Simulation summary

crystal & case & theory & remark & shortest bond length Ti-Si [Å] & longest bond length Ti-Si [Å] & bond length Ti-O (to the adsorbate) [Å] & bond length Ti-C (to the adsorbate) [Å] \\
\hline
bare C54-TiSi2(001) & surface Ti atom (bonded to 7 Si, and to O and C of the adsorbate; level with the adsorbate-free surface's top heavy atom; one of 2 alike) beside intact adsorbed dicobalt hexacarbonyl tert-butylacetylene, coverage 0.64 per nm² & r²SCAN+rVV10 & the thin slab distorts; the surface is metastable, as it has a lower form; partly dissociated, with a bond stretched by over 18% & 2.56 & 2.95 & 1.95 & 2.18 \\